{"compound": "ordered GeS0.2Se0.2Te0.6", "space_group": "Cm", "system": "(001)-plane biaxial strain: +2%", "method": "HSE06", "theoretical minimum direct band gap [eV]": 1.047, "energy relative to the unstrained structure [meV atom⁻¹]": 3.463, "⟨σ_∥⟩ (tension positive) [GPa]": 1.061}